Calculated properties

formula & space group & method & remark & energy of mixing from FeCo2Ge2 and FeCo2Si2 in the Pmma structure [meV/atom] \\
\hline
FeCo$_2$SiGe & Pmma, No. 51 & OFR2 & doubtful: it includes the strain energy of another functional's geometry & 13.50 \\
Fe$_2$Co$_4$Si$_3$Ge & Pmm2, No. 25 & DFT-r2SCAN & doubtful: it includes the strain energy of another functional's geometry & 8.811 \\